Compound, System, Functional, Remark, Thermodynamic charge transition level ε(+1/0) referenced to the Si0.75Ge0.25 valence band maximum [eV]
vacant Ge site near the interface between a SiO2 layer and the underlying Si0.75Ge0.25(110) held at the in-plane lattice constant of Si, "4.6 Å deep in Si0.75Ge0.25, measured from interface 2, 4-fold coordinated by Si", HISS, one site in one model; a metastable level in HSE06; the defect moves or rebonds away from this site; a nearby site is lower; a lower state of another sort isn't counted; the same calculation in HSE06 missed its lab check, 0.88